{"compound": "CdZn3Se4", "space_group": "P-43m, no. 215", "system": "gallium incorporated on the cadmium sublattice (GaCd), 1 out of 4", "method": "SevenNet-l3i5 (machine-learned potential)", "substitution energy E_sub [eV]": -0.06}
{"compound": "Zn4SnSiO8", "space_group": "F-43m, no. 216", "system": "nitrogen incorporated on the oxygen sublattice (NO) (1-fold site), 1 out of 32", "method": "r²SCAN+rVV10", "remark": "doubtful: it includes the strain energy of another functional's geometry", "substitution energy E_sub [eV]": 4.79}
{"compound": "MgZn2S3", "space_group": "P3m1, no. 156", "system": "tellurium incorporated on the sulfur sublattice (TeS) (site 5 of 6), 1 out of 24", "method": "MACE-MPA-0 (machine-learned potential)", "substitution energy E_sub [eV]": 1.82}
{"compound": "Ta2NbIr", "space_group": "Fm-3m", "system": "Hf substituting for Nb, 1 in 8", "method": "PET-MAD-S 1.6 (machine-learned potential)", "substitution energy E_sub [eV]": 0.74}